Computed values

Si on C's site near the interface of nitrided SiO2 on the polar faces of 4H-SiC, 0.4 Å into the 4H-SiC from interface 2, the C face, (000-1), of 4H-SiC against nitrided SiO2, at a site bonded to 1 O + 3 Si; r2SCAN meta-GGA (remark: one site in one model; shallow levels aren't counted); stable net charge throughout the forbidden gap of the 4H polytype of SiC 0.00 e
freestanding HfO₂ membrane with (010) faces and 6 cation layers, derived from the antipolar orthorhombic Pbca polymorph, hkl for a 10.0 × 5.2 × 5.0 Å cell, ε_biax = +1.5%, bare; one-shot HSE06 on r²SCAN+rVV10 orbitals and geometries (remark: not checked against measurements; it may have no barrier to the lower form; only metastable); γ_surf (mean of both faces, relative to the equally strained crystal) 1.55 J m⁻²; relative energy (unstrained monoclinic P21/c bulk taken as zero) 492.4 meV per cation
perovskite SrZrO₃ with 1 Ga_Zr and 1 Ta_Zr substitutions in 8 formula units, lowest-energy configuration found, zero stress, space group P1̄, pseudocubic axes with a ≤ b ≤ c; PBEsol on r²SCAN+rVV10 geometries (remark: not checked against measurements); average BEC of O along a -2.77 e; average O Born charge Z* parallel to b -2.78 e; mean cc component of the Born effective charge tensor of O -2.76 e
As2Se3 (C2/m), Gd on As's site, on the 4i site with 6 Se neighbours at a mean 2.68 Å; r²SCAN+rVV10 (remark: this charge state isn't settled); nearest-neighbour distance dNN of Gd (neighbour: Se), charge -2 2.79 Å; magnitude of the Gd displacement from its lattice site for defect charge -2 0.20 Å
second transition state in the aqueous oxidation of the Si-H bond of Si(SiH3)3-H (a cluster model of silicon) by H2O2, 2 further explicit waters, etchant at 1 mol/L, multistep oxidation; at this point: H-O forms, Si-H breaks and O-O breaks; B3LYP-D4/C-PCM; Si-H bond distance (bond to the leaving group) 1.550 Å; imaginary-mode frequency νi (magnitude) 547 cm^-1
the aqueous cleavage of the Si-O bond of SiF3-OZr(OH)3 (a cluster model of a silicate of Zr) by H3PO4, 3 further explicit waters, etchant at 1 mol/L, associative path; LC-ωPBE-D3(BJ)/SMD//B3LYP-D4 (remark: this method missed its lab check; rough, as its top isn't a saddle; the metal has fewer neighbors than in many solids, so may react far more easily than its film; the metal may hold too few waters; forms with a further bridge, which can be much lower, were left out); overall free-energy barrier ΔG‡ (25 °C, largest climb from the reactants or any earlier minimum) 64.0 kJ mol⁻¹; common logarithm of the transition-state theory (TST) rate per bond per second in 1 molar etchant at 25 °C 1.6
amorphous In-Ga-Zn-O (In:Ga:Zn = 1:1:2), O atom (bonded to 2 Ga and 1 Zn; 3.86 Å from the defect) at an O vacancy (charge +2; the missing O was bonded to 4 Zn; nearest metals Zn at 2.2 Å, Zn at 2.5 Å, Zn at 2.6 Å, Ga at 3.3 Å and Ga at 3.6 Å); HSE06 on r²SCAN geometries (remark: such values missed their lab check; a learned potential made the glass); ¹⁷O NMR quadrupolar coupling parameter C_Q 5.67 MHz
N vacancy with added H near the Al₂O₃/GaN(0001) interface, 4.1 Å inside GaN from interface 1, Al₂O₃/GaN on the (0001) Ga face; HSE06 hybrid DFT (remark: one site in one model; this method missed its lab check); isotropic Ga-69 hyperfine coupling constant of the atom with the largest spin density, charge state +1 706.8 MHz
hydroxyl-covered wurtzite-type ZnO(0001) bearing 5.6 bridge-bonded OH groups per square nanometer, B atom (in B2H6; bonded to 4 H) of reacted B2H6 (rearranged), at a coverage of 0.92/nm²; PBEsol ΔSCF on r²SCAN+rVV10 geometries (remark: its lab check passed, but had no case like this; the slab has an unscreened polarization field; the slab's own field lowers the top's lines by roughly 0.2 eV against the substrate's; other products may be lower); BE(B 1s) relative to E_vac of the surface prior to adsorption (single-line experimental calibration) 192.15 eV
bare diamond(100), with symmetric dimers (2×1), N atom (in C8H23HfN4; bonded to 2 C and Hf; N-C 1.45 Å, N-Hf 2.03 Å) of reacted Hf(NMe2)4 (split into C8H23HfN4 (on C) and H (on C)), coverage 0.99 per nm²; HSE06 ΔSCF on r²SCAN+rVV10 geometries (remark: not checked against measurements; other products may be lower); N 1s binding energy shift relative to N bonded to 2 C and one Hf in gas-phase TDMAH 0.31 eV
MoI₄(a) → MoI₃(a) + I(a) on the Mo(110) surface with a preadsorbed hydrogen density of 10.7 atoms/nm², A = 1.12 nm²; r²SCAN+rVV10//rev-vdW-DF2 (remark: the same calculation in rev-vdW-DF2 missed its lab check on clean surfaces' barriers; the barrier may be too high, as the path starts above the reactants' lowest state; any barrier to entering the layer is left out); ETS relative to the gas-phase reactant -5.01 eV
gas-phase conversion of SiCl(CH₃)(NH₂)₂ to SiCl(NH₂)₃ via protonolysis by NH₃ with release of CH₄; transition-state theory with Eckart tunneling on PBE0-D3(BJ)//ωB97X-D3(BJ) (remark: the same calculation in ωB97M-V missed its lab check on rates); base-10 logarithm of the limiting high-pressure rate constant k∞ in cm³ molecule⁻¹ s⁻¹ at 100 °C -34.9; base-10 logarithm of the limiting high-pressure rate constant k∞ in cm³ molecule⁻¹ s⁻¹ at 200 °C -30.8; base-10 logarithm of the limiting high-pressure rate constant k∞ in cm³ molecule⁻¹ s⁻¹ at 300 °C -28.0; base-10 logarithm of the limiting high-pressure rate constant k∞ in cm³ molecule⁻¹ s⁻¹ at 400 °C -26.0
the aqueous cleavage of the Si-N bond of Si(NH2)2(OH)-NHSiH3 (a cluster model of silicon nitride) by F⁻, 2 further explicit waters, etchant at 1 mol/L, associative path; PBE0-D3(BJ)/SMD//B3LYP-D4 (remark: this method missed its lab check; the change with temperature is unreliable; ωB97M-V's Si-N barriers are far below those from measured etch rates); common logarithm of the transition-state theory (TST) rate per bond per second in 1 molar etchant at 80 °C 2.1
Te diffusion along the Σ5(310)[001] STGB in fcc Rh; DFT (PBEsol) (remark: the same calculation in r2SCAN missed its lab check); ΔE_sub of Te relative to the most stable Te state there 0.00 eV; E(Te_Rh + V_Rh pair) − E(most stable Te state there) 0.79 eV; ΔE of the Te interstitial or interstitialcy vs. the most stable Te configuration there 1.19 eV
rutile SnO₂ (P4₂/mnm), nearest-neighbor Al_Sn–Zn_Sn pair, charge -2, spin 1/2, about Cs symmetry, nucleus: Sn with 6 O at 2.02 to 2.09 Å, 4.8 Å from the atom with the most spin; DD-PBE0 on HSE06 geometries; spin density integrated over the atom's Voronoi cell -0.001 electrons
inward diffusion of N at the Ru(10-10) surface, the most weakly bound atom of an adsorbed layer of 4.3 N atoms/nm² (3 per cell), with the others left on the surface, from its most stable site on the surface to that up to 2.15 Å deep; r²SCAN+rVV10 + harmonic transition-state theory on rescaled rev-vdW-DF2 geometries and vibrations (remark: not checked against measurements); log₁₀[k(200 °C)/s⁻¹] -4.4; log₁₀[k(300 °C)/s⁻¹] -1.4; log₁₀[k(400 °C)/s⁻¹] 0.8
water-induced Hf–O bond scission in aqueous Hf(OH)F₂-OHf(OH)₃ (a molecular model of HfO₂), microsolvated by 3 additional waters, hydrolysis in pure water; B3LYP-D4/C-PCM (remark: this method missed its lab check; the metal has fewer neighbors than in many solids, so may react far more easily than its film; the metal may hold too few waters; ωB97M-V's barriers on metals are below measured ones; forms with a further bridge, which can be much lower, were left out); Gibbs free energy increase at 25 °C between the two points that define the ωB97M-V barrier 53.2 kJ mol⁻¹
V2N (P-31m), Ca migration by the vacancy mechanism, on V's site, paired with a vacancy of V; optB86b-vdW on r²SCAN geometries (remark: not checked against measurements); solute–vacancy binding enthalpy at 0 K (positive when the pair is bound) 1.35 eV
interstitial B in the subsurface of Al/Co-terminated CoAl(110), 1.5 boron atoms per nm², in the most stable of the sites lying 2.15 to 4.3 Å under the surface; BEEF-vdW on rescaled rev-vdW-DF2 geometries (remark: the same calculation in rev-vdW-DF2 missed its lab check on pure metals; a whole plane shifted sideways, so it may depend on the slab's size); energy of absorption per B atom from BH₃ gas with release of 3/2 H₂ gas (negative if exothermic) 1.71 eV; E_rel with respect to B_ads 2.39 eV
rock-salt ZrN, point defect Cd_Zr; DFT (PBEsol) (remark: not checked against measurements); change in defect formation energy at -1.5% volumetric strain under hydrostatic deformation 62 meV; change in defect formation energy at +1.5% volumetric strain under hydrostatic deformation -64 meV; formation energy shift under -2% in-plane biaxial strain on (001) 105 meV; formation energy shift under +2% in-plane biaxial strain on (001) -167 meV; ΔEf at -1% strain under uniaxial stress along [100] 23 meV; ΔEf at +1% strain under uniaxial stress along [100] -33 meV
SiO₂ on the polar planes of GaN, O vacancy with added 2 F (charge 0; 0.9 Å into the amorphous SiO2 from the interface at the Ga face (0001) of GaN; nearest its centre are F at 1.1 Å, F at 1.5 Å and Si at 2.0 Å) in a stack; PBEsol on HSE06 geometries (remark: atoms' shifts narrowly missed their lab check; one small model of the interface); initial-state contribution to the defect-induced Si 2p binding-energy shift of an atom 3.6 Å from the defect's center 0.08 eV; initial-state contribution to the defect-induced O 1s binding-energy shift of an atom 3.8 Å from the defect's center -0.11 eV; initial-state contribution to the defect-induced N 1s binding-energy shift of an atom 3.9 Å from the defect's center -0.45 eV; initial-state contribution to the defect-induced O 1s binding-energy shift of an atom 3.9 Å from the defect's center 0.00 eV; initial-state contribution to the defect-induced Si 2p binding-energy shift of an atom 4.4 Å from the defect's center 0.05 eV; initial-state contribution to the defect-induced Ga 2p binding-energy shift of an atom 4.8 Å from the defect's center -0.15 eV
TS1 structure for attack of H₃PO₄ on WO₂(OH)-OWO₂OH (a molecular model of WO₃) leading to W–O cleavage in water, 6 further explicit waters, etchant at 1 mol/L, a path on which the metal first binds the new group; at this point: W-O forms; ωB97M-V/SMD//B3LYP-D4; Wiberg bond index (WBI) for the W-O bond to the departing group 0.83; IAO partial charge of the central W 2.11 e; IAO-derived partial atomic charge on the O being displaced -0.81 e; Wiberg bond order (WBO) of the forming tungsten–oxygen bond 0.04
low-cristobalite SiO₂(101) (single-silanol coverage: 4.9 nm⁻²), band of the Si-O stretch of O bonded to Ru and Si (one mode per cell) at the reacting site after the step O-Ru(C5H5)* + H2O + H2O → O-Ru(OH)* + CpH + H2O (earlier: RuCp2 binds at O-H and loses Cp as CpH), simulation cell of 1.6 nm²; rev-vdW-DF2 (remark: the product may have lower forms); mean bond distance of the stretching bonds 1.611 Å
BN (F-43m), vacancy of N, net spin 0 μB at charge +1 and 1 μB at charge 0; HISS (remark: such values missed their lab check); reorganization energy in charge state +1, from the optimized geometry of charge state 0 1.16 eV; SHR in charge state +1, from the geometry of charge state 0 13; effective phonon energy at charge +1, +1/0 configuration coordinate 82 meV; reorganization energy in charge state 0, from the optimized geometry of charge state +1 0.73 eV; SHR in charge state 0, from the geometry of charge state +1 9.2; effective phonon energy at charge 0, +1/0 configuration coordinate 70 meV